Crystal; System; Method; Remark; Quadrupole coupling C_Q of ¹¹⁵In [MHz]; Field-gradient asymmetry η
a-InGaZnO4 model prepared by cooling at 3 K/ps; "In atom (with a share of the trapped electrons; neighbours O at 2.14, 2.31 and 2.35 Å; nearest metal Zn at 2.77 Å; 2.56 Å from the defect) at interstitial H (charge -1; as a hydroxyl; nearest metals Ga at 2.4 Å, In at 2.6 Å, Ga at 2.7 Å, Ga at 2.9 Å and Zn at 3.1 Å)"; LAK on r2SCAN geometries; "such values missed their lab check, which had only other elements; a learned potential made the glass; metals trap two of the electrons, and in HSE06 such forms are almost never as stable as charge +1"; -293; 0.61